With PET-OMAD-S (machine-learned potential), we obtain for Mg4RuRhIrAu (P2/m) a bulk modulus of 125 GPa.